Computed values

Task: estimate the SevenNet-l3i5 (machine-learned potential) result for Fe$_{6}$N$_{2}$NiPt [P4/mmm, No. 123] (P4/mmm order with 67% unlike pairs).
Answer: energy relative to the Fm-3m order -6.287 meV/atom

Q: What does SCAN+rVV10 give for K$_{2}$HfTaO$_{6}$ [P4/mmm] (P4/mmm order with 33% unlike pairs) (remark: doubtful: it includes the strain energy of another functional's geometry)?
A: The energy relative to the Fm-3m order is 20.59 meV/atom.

Q: What does DFT-PBEsol give for MgZrNi2 [P4/mmm] (P4/mmm order with 67% unlike pairs) (remark: doubtful)?
A: The energy relative to the Fm-3m order is 68.73 meV/atom.

Task: estimate the DFT-r2SCAN result for ordered CsCd$_{0.5}$Zn$_{0.5}$F$_{3}$ [P4/mmm] (P4/mmm order with 67% unlike pairs).
Answer: energy relative to the Fm-3m order 8.594 meV/atom